First-principles data

Compound  System  Theory  Remark  Result
dissociation of adsorbed (CH3)2NNH2 into adsorbed CH3N(CH2)NH2 and H on CH2CHCH2-precovered Ir(111) (2.9 CH2CHCH2 per nm²)  surface cell area 1.03 nm²  harmonic transition-state theory on r2SCAN+rVV10//rev-vdW-DF2  the same calculation in rev-vdW-DF2 missed its lab check on clean surfaces' barriers; the layer rearranges into a higher form than its reference, and a lower one may exist; may be too fast, as any rise to the separated fragments isn't counted  log10 of the forward rate constant in s⁻¹ (200 °C) 8.2; log10 of the forward rate constant in s⁻¹ (300 °C) 9.1; log10 of the forward rate constant in s⁻¹ (400 °C) 9.8
elementary step SiH2I2* → SiH2I* + I* on the Si termination of NbSi2(10-12) at 9.1 nm⁻² Cl precoverage  surface cell area 1.53 nm²  harmonic transition-state theory on optB88-vdW//rev-vdW-DF2  the same calculation in rev-vdW-DF2 missed its lab check on clean surfaces' barriers; the surface itself rearranges; the layer rearranges into a lower form than its reference; it may split as it lands; the layer has a lower arrangement that the search missed; counts from the reactant's rearranged layer; the top may be too high, as its layer is in a higher form than the reactant's; the search may have missed a lower arrangement of the layer; may include a further rebuilding of the surface  log10 of the forward rate constant in s⁻¹ (200 °C) -17.6; log10 of the forward rate constant in s⁻¹ (300 °C) -12.4; log10 of the forward rate constant in s⁻¹ (400 °C) -8.8
reaction Ru(acac)3* → Ru(acac)2* + acac* on Al-terminated RuAl(100) precovered with 22.3 Ru per nm²  1.61 nm² cell, acac: acetylacetonate  harmonic transition-state theory on optB88-vdW//rev-vdW-DF2  the same calculation in rev-vdW-DF2 missed its lab check on clean surfaces' barriers; the barrier may be too high, as the path starts above the reactants' lowest state; the search may have missed a lower arrangement of the layer; only an estimate, as no saddle converged; may be too fast, as any rise to the separated fragments isn't counted  log10 of the forward rate constant in s⁻¹ (200 °C) 8.8; log10 of the forward rate constant in s⁻¹ (300 °C) 9.6; log10 of the forward rate constant in s⁻¹ (400 °C) 10.1; log10 of the reaction probability per collision from the gas (300 °C) 0.0
the reaction CH3N(CH2)CH2* → CH2NCH2* + CH3* on Al/Cu-terminated η2-CuAl(001) (axes b < c < a)  -  harmonic transition-state theory on rev-vdW-DF2  this method missed its lab check on barriers; a stray imaginary mode, so a lower structure may lie near  log10 of the forward rate constant in s⁻¹ (200 °C) -3.8; log10 of the forward rate constant in s⁻¹ (300 °C) -0.6; log10 of the forward rate constant in s⁻¹ (400 °C) 1.7; log10 of the backward rate constant in s⁻¹ (300 °C, per site at unit coverages) -5.8
reaction AlH2(Me-amd)* → AlH2* + Me-amd* on Al/Cu-terminated θ-CuAl2(101)  Me-amd: N,N'-dimethylacetamidinate  harmonic transition-state theory on optB88-vdW//rev-vdW-DF2  the same calculation in rev-vdW-DF2 missed its lab check on barriers  log10 of the forward rate constant in s⁻¹ (200 °C) 9.8; log10 of the forward rate constant in s⁻¹ (300 °C) 10.5; log10 of the forward rate constant in s⁻¹ (400 °C) 10.9; log10 of the backward rate constant in s⁻¹ (300 °C, per site at unit coverages) 12.1; log10 of the reaction probability per collision from the gas (300 °C) 0.0
reaction Ti(N(CH3)2)2Cl2* → Ti(N(CH3)2)2Cl* + Cl* on Al-terminated γ-TiAl(110) precovered with 7.3 CH3 per nm²  surface cell area 1.37 nm²  harmonic transition-state theory on RPBE//rev-vdW-DF2  the surface itself rearranges; the layer rearranges into a lower form than its reference; an adsorbed state may be short-lived; the barrier may be far too high, as the path may not begin at the reactant's lowest pose; counts from the reactant's rearranged layer; may be too fast, as any rise to the separated fragments isn't counted; the reactant is unbound in this method, so this means little  log10 of the forward rate constant in s⁻¹ (200 °C) -3.8; log10 of the forward rate constant in s⁻¹ (300 °C) -1.1; log10 of the forward rate constant in s⁻¹ (400 °C) 0.8
reaction HfH(cyclo[CCHCHCHCH])Cp(NH)* → HfHCp(NH)* + cyclo[CCHCHCHCH]* on Hf/N-terminated HfN(100)  -  harmonic transition-state theory on rev-vdW-DF2  this method missed its lab check on barriers; only an estimate, as no saddle converged  log10 of the forward rate constant in s⁻¹ (200 °C) -2.2; log10 of the forward rate constant in s⁻¹ (300 °C) 0.3; log10 of the forward rate constant in s⁻¹ (400 °C) 2.2; log10 of the backward rate constant in s⁻¹ (300 °C, per site at unit coverages) 5.7
CO2* → CO* + O* on Rh(100)  -  harmonic transition-state theory on rev-vdW-DF2  this method missed its lab check on barriers  log10 of the forward rate constant in s⁻¹ (200 °C) 10.8; log10 of the forward rate constant in s⁻¹ (300 °C) 11.3; log10 of the forward rate constant in s⁻¹ (400 °C) 11.6; log10 of the backward rate constant in s⁻¹ (300 °C, per site at unit coverages) 3.9; log10 of the reaction probability per collision from the gas (300 °C) -1.4